Calculated properties

Task: estimate the GAM result for Cs₂GeClBr₃ (Immm, no. 71).
Answer: volume 40.2 Å³ per atom

Task: estimate the r2SCAN result for Y₂FeC (Immm, no. 71) (ferromagnetic (110) planes stacked antiferromagnetically).
Answer: volume 21.4 Å³ per atom

Task: estimate the r2SCAN result for TiAlO3 (R3m).
Answer: volume 10.3 Å³ per atom

Q: What does MACE-MPA-0 (machine-learned potential) give for Mg₃Ni₂In₂ (R3̄m, no. 166)?
A: The volume is 18.1 Å³ per atom.

Task: estimate the PBEsol result for Mg₃TaSe₄ (Cmmm, no. 65).
Answer: volume 19.5 Å³ per atom

Task: estimate the HSE06 result for Cd₅ZnSSe₅ (P3m1, no. 156) (biaxial ε_∥ = -1%, (0001) plane).
Answer: volume 27.2 Å³ per atom

Q: What does HSE06 give for InAl₄N₄As (I4̄, no. 82)?
A: The volume is 13.2 Å³ per atom.

Q: What does r2SCAN give for Ru4Ni5 (I4/m) (remark: doubtful)?
A: The volume is 12.2 Å³ per atom.